We ran HSE06+D3(BJ) on InGaTe3 [P21/m] and found that its cell volume per atom is 31.5 Å3/atom.
We ran HSE06 on rhombohedral Sn$_{6}$Si$_{3}$Ge [R3m] (at 1.5 GPa) and found that its cell volume per atom is 28.2 Å3/atom.